Simulation summary

ωB97M-V/SMD//B3LYP-D4 with no outer waters predicts that aqueous [Ti(SO4)(H2O)5]²⁺ (pentagonal bipyramidal, singlet, ligand bound by 2 sulfuryl O; ligand, in any protonation state: sulfate) has an IAO partial charge of Ti of 1.60 e, a SO₄ ligand charge (IAO) of -1.03 e, an average IAO charge per water ligand of 0.29 e and a net atomic charge of the most positive H from IAO population analysis of 0.469 e.
ωB97M-V/SMD//B3LYP-D4 with no outer waters gives [TiF₃(OH)₂]⁻(aq) (trigonal-bipyramidal geometry, singlet state) an IAO partial charge of Ti of 1.62 e, a ⟨q_IAO⟩ of the F ligands of -0.58 e, an average IAO charge per hydroxide ligand of -0.44 e and a net atomic charge of the most positive H from IAO population analysis of 0.403 e.
ωB97M-V/SMD//B3LYP-D4 with no outer waters gives the [Ti(C₅HF₆O₂)(OH)₃(H₂O)] species in an aqueous medium (distorted octahedral, singlet, ligand bound by 2 carbonyl O; ligand, in any protonation state: hexafluoroacetylacetonate) an IAO partial charge of Ti of 1.47 e, an intrinsic atomic orbital charge on the hexafluoroacetylacetonate ligand of -0.54 e, an average IAO charge per hydroxide ligand of -0.36 e, a q_IAO(H2O ligand) of 0.14 e and a net atomic charge of the most positive H from IAO population analysis of 0.434 e.
ωB97M-V/SMD//B3LYP-D4 with no outer waters predicts that the aqueous species TiO(NH₃)(H₂O)₄²⁺ (octahedral, spin multiplicity 1) has an IAO partial charge of Ti of 1.44 e, an intrinsic atomic orbital charge on the ammonia ligand of 0.27 e, an average IAO charge per water ligand of 0.21 e, a net charge on the oxo O atom from IAO population analysis of -0.55 e and a net atomic charge of the most positive H from IAO population analysis of 0.458 e.
ωB97M-V/SMD//B3LYP-D4 with no outer waters gives the [TiO(C₂H₃O₂)₂(H₂O)₂] species in an aqueous medium (distorted pentagonal bipyramidal, singlet, ligand bound by 4 carboxyl O; ligand, in any protonation state: acetate) an IAO partial charge of Ti of 1.39 e, a mean intrinsic atomic orbital charge per acetate ligand of -0.51 e, a net charge on the oxo O atom from IAO population analysis of -0.65 e, an average IAO charge per water ligand of 0.14 e and a net atomic charge of the most positive H from IAO population analysis of 0.438 e.
ωB97M-V/SMD//B3LYP-D4 with no outer waters predicts that the [Ti(SO₃)(OH)₂(H₂O)₂] species in an aqueous medium (distorted octahedral, singlet, ligand bound by 2 O; ligand, in any protonation state: sulfite) has an IAO partial charge of Ti of 1.45 e, a SO₃ ligand charge (IAO) of -1.18 e, an average IAO charge per hydroxide ligand of -0.32 e, an average IAO charge per water ligand of 0.18 e and a net atomic charge of the most positive H from IAO population analysis of 0.447 e.
ωB97M-V/SMD//B3LYP-D4 with no outer waters predicts that [TiF(H₂O)₅]³⁺(aq) (octahedral, spin multiplicity 1) has an IAO partial charge of Ti of 1.73 e, an IAO atomic charge of the fluorine ligand of -0.35 e, an average IAO charge per water ligand of 0.33 e and a net atomic charge of the most positive H from IAO population analysis of 0.480 e.
ωB97M-V/SMD//B3LYP-D4 with no outer waters gives the aqueous species Ti(C₅H₇O₂)(OH)(H₂O)₃²⁺ (octahedral, singlet, ligand bound by 2 carbonyl O; ligand, in any protonation state: acetylacetonate) an IAO partial charge of Ti of 1.55 e, an intrinsic atomic orbital charge on the acetylacetonate ligand of -0.06 e, an average IAO charge per water ligand of 0.23 e, an OH ligand charge (IAO) of -0.18 e and a net atomic charge of the most positive H from IAO population analysis of 0.457 e.